DFT results

Li6AsO5I [F-43m, cubic]; DD-r2SCANH; theoretical VBM–CBM gap 7.06 eV
Ta2O5 [Cmmm, orthorhombic], +3.6% biaxial strain in (100), no Poisson relaxation; DD-RSH-CAM+SOC; theoretical VBM–CBM gap 4.47 eV; vs expt.: unstrained Ta2O5 (phase not stated): band gap 4.0 eV
Cd2PbS2Te [Imm2, orthorhombic]; mBEEF; theoretical VBM–CBM gap 1.71 eV
MgCuInTe3 [Cm]; HSE06; theoretical VBM–CBM gap 1.37 eV
ZnZr2Ti [P4/mmm, tetragonal]; N12-SX; theoretical VBM–CBM gap 0.00 eV
NaICl2 [C2/c, monoclinic], (001) plane strained biaxially by -1%; r²SCAN; theoretical VBM–CBM gap 2.03 eV
Sr4SnTe5 [I4/mmm], +1.5% uniaxial strain along [001]; BLYP; theoretical VBM–CBM gap 0.96 eV
MgGe3S2Se2 [R-3m]; HISS; theoretical VBM–CBM gap 0.95 eV